DFT results

We ran r2SCAN+rVV10 on GaGeSbSe [P3m1, no. 156] and found that its electron effective mass in the ab plane is 0.23 mₑ and its electron effective mass along [001] is 0.13 mₑ.
We ran HSE on NaTl3Np2S6 [C2/m, no. 12] and found that its calculated E_g (direct) is 1.55 eV.